Calculated properties

[MACE-MPA-0 (machine-learned potential)] ZrAuCu in P-6m2: volume = 17.4 Å³ per atom
[DFT (r2SCAN)] ZrHfMgSrSb4 in P-1: volume = 28.2 Å³ per atom